Calculated properties

HSE predicts that the (100) surface plane of La4RuAu in C2/c (8.3 Å thick film) has a density of states within about 0.2 eV of the Fermi energy of 0.969 states/eV per atom.

GGA-PBEsol predicts that a slab cut parallel to the (001) plane of Y2CoAl4Ge2 (about 10 Å thick, orientation given in the ordered crystal's axes, with scandium in place of the outermost yttrium) has a density of states within about 0.2 eV of the Fermi energy of 0.601 states/eV per atom.

GGA-PBEsol gives the (110) surface plane of MgScNi in P4/mmm (4.5 Å thick film) a density of states within about 0.2 eV of the Fermi energy of 0.797 states/eV per atom.

HSE predicts that GeBiTe3 in P21/m has a density of states within about 0.2 eV of the Fermi energy of 0.429 states/eV per atom.

r²SCAN gives the (100) surface of Fe2Pd8Al in C2/m (13.2 Å film) a density of states within about 0.2 eV of the Fermi energy of 0.552 states/eV per atom, a spin polarization ratio near the Fermi energy of -50.65 % and a maximum local spin moment of 3.562 μ_B.

rVV10 gives a nanosheet of ZrSnSe4 in Imm2 (thickness of 2 layers) a density of states within about 0.2 eV of the Fermi energy of 0.188 states/eV per atom.

r²SCAN gives the (110) surface plane of Pt2PdCu3 in P4/mmm (5.8 Å thick film) a density of states within about 0.2 eV of the Fermi energy of 0.839 states/eV per atom.

GGA-PBEsol predicts that the (110) surface plane of HfZrMoZn in F-43m (7.0 Å thick film) has a density of states within about 0.2 eV of the Fermi energy of 1.132 states/eV per atom.